Calculated properties

r²SCAN+rVV10//rev-vdW-DF2 run on SiI2OH* → SiI2* + OH* on the Si-terminated (10-11) surface of hexagonal MoSi2 (remark: not checked against measurements; the surface itself rearranges) finished: reaction energy (each species adsorbed separately) = -0.41 eV